How well do first-principles methods describe PuGa3 (P63/mmc)?

Band gap. Calculations give 0.00 eV with r2SCAN. Measurements give 0 eV (hexagonal, Ni3Sn type, a metal, no gap).

Density. Calculations give 9.65 g/cm³ with r2SCAN. Experiment gives 9.48 g/cm³ (Ni3Sn type, X-ray).